DFT results

We ran r²SCAN+D3(BJ) on AgHSe [#39] and found that its maximum first-shell bond length around hydrogen is 1.471 Å.
We ran HSE06 on LaHS2 [#11] (-2% [100] uniaxial strain) and found that its maximum first-shell bond length around hydrogen is 1.341 Å and its average Poisson strain is 0.744 %.